DFT results

DFT-r2SCAN gives Ba$_{2}$HfReN$_{5}$ [Imma] a formation enthalpy of -1.0 eV per atom.
optB86b-vdW gives NaLi3Bi2 [P-3m1] a formation enthalpy of -0.4 eV per atom.